According to PBEsol+D3(BJ), Mg<sub>2</sub>Zn<sub>2</sub>SeTe<sub>3</sub> (space group P-4m2) has a calculated energy gap of 1.7 eV.
According to PBEsol, Rb<sub>2</sub>HgSe (space group Fm-3m) has an orientationally averaged effective hole mass (harmonic average) of 0.696 mₑ, a Hill shear modulus of 10.05 GPa, an aggregate Young's modulus Y (VRH) of 25.44 GPa, an elastic modulus C<sub>11</sub> of 26.81 GPa and an elastic modulus C<sub>12</sub> of 13.64 GPa.
According to rVV10, ZrS2 (space group P63mc) (+2% uniaxial strain along [11-20]) has a lowest zone-center optical phonon frequency (negative if imaginary) of 22.23 cm⁻¹.
At the r²SCAN+SOC level, CsAuF6 (space group R-3m) (+0.5% biaxial strain in the (0001) plane) shows an elastic strain energy of 0.110 meV atom⁻¹ and an average in-plane normal stress (+ tensile, − compressive) of 0.189 GPa.
According to PET-OMat-S (machine-learned potential), Ba2SrPbSe4 (space group P2/m) has a lowest zone-center optical phonon frequency (negative if imaginary) of 33.62 cm⁻¹.
According to r2SCAN, BaIn<sub>2</sub>Ga<sub>2</sub> (space group I4/mmm) (+3.6% (110) biaxial strain, out-of-plane dimension fixed) has a lowest zone-center optical phonon frequency (negative if imaginary) of 41.64 cm⁻¹.
At the RS-DDH level, pyrite-type GeN<sub>2</sub> ((001)-plane biaxial strain: +1%) shows a calculated energy gap of 3.6 eV.
According to PET-OMat-S (machine-learned potential), ZnSbTe (space group Pmn21) (remark: without LO-TO splitting) has a highest optical phonon frequency at Γ of 160 cm⁻¹.
According to r²SCAN+SOC, Hf<sub>2</sub>TaNbGe<sub>2</sub> (space group Immm) has a calculated energy gap of 0.0 eV.
At the MACE-MPA-0 (machine-learned potential) level, CuAlSn2O6 (space group R3) (remark: without LO-TO splitting) shows a highest optical phonon frequency at Γ of 612 cm⁻¹.
According to HSE06, V5Si (space group R-3m) (on the lattice of Ti5Si) (remark: doubtful: a control may not isolate what it is meant to, or may not be quite as described) has a lowest zone-center optical phonon frequency (negative if imaginary) of -59.49 cm⁻¹.
According to r²SCAN+rVV10, Nb2RuN (space group P-6m2) has a (ρλ)_ab of 6.292 10⁻¹⁶ Ω m² and a ρλ along the c-axis of 15.12 10⁻¹⁶ Ω m².